First-principles data

Compound, System, Functional, Remark, Outward kinetic energy left to the AlBr once it has escaped (estimated after a recoil of 3.651 eV) [eV], Outward kinetic energy left to the AlBr once it has escaped (estimated after a recoil of 4.343 eV) [eV]
initially adsorbate-free Al(110) slab with Br added at an areal density of 6.7 nm⁻², "recoil ejection of AlBr from the surface, AlBr with its shared ligands kicked outward normal to the surface, its Al bonded to 7 surface Al and 1 surface Br atoms, its Br atoms making 1 bonds to surface Al, Al 2.24 Å under the uppermost atom, 0.90 nm², 0 K", r²SCAN molecular dynamics, not checked against measurements, 0.21, 1.14